When interstitial H near the interface of SiO2 on Si(110) (4.4 Å into the amorphous SiO2 from interface 1, bonded to 1 O at charge +1, bonded to 1 Si at charge -1) is calculated with HISS (remark: one site in one model; its rebonding leaves an atom further out short of a bond; its depth differs with its charge; the same calculation in HSE06 missed its lab check), the defect level (+1/-1) above EV of silicon is 0.80 eV.
When an O vacancy with added NH near the interface of HfO2/SiO2 on Si(001) (model 2) (0.0 Å deep in Si, interface 1, top SiO2/Si(001) interface) is calculated with TASK (remark: one site in one model; one charge is only metastable; the passivant doesn't stay bonded at the defect; the same calculation in HSE06 missed its lab check), the defect level (+1/0) above EV of silicon is -1.59 eV, the defect level (0/-1) above EV of silicon is 2.69 eV, the defect level (0/-2) above EV of silicon is 1.89 eV and the defect level (-1/-2) above EV of silicon is 1.09 eV.